Formula; Case; Method; Remark; O 1s binding energy shift in the initial-state approximation, relative to the O mean in the pristine film [eV]; Defect-induced initial-state shift in the O 1s binding energy of the same atom [eV]
low-density amorphous structure of InGaZnO4 at 5.24 grams per cubic centimetre; "O atom (of a hydroxyl; neighbours In at 2.11 Å (which has 4 O), In at 2.13 Å (5 O); H at 0.964 Å; 0.96 Å from the defect) at an O vacancy holding two H (charge +2; as one H on metal and a hydroxyl; the missing O was bonded to 2 In and 2 Zn; nearest metals In at 2.0 Å, In at 2.2 Å, Zn at 2.2 Å, Zn at 2.3 Å and Ga at 3.4 Å)"; r2SCAN; "not checked against measurements; a learned potential made the glass; without the cell's charged background, about 0.2 eV higher per unit of positive charge; with the core hole its sign may differ"; 0.72; 1.46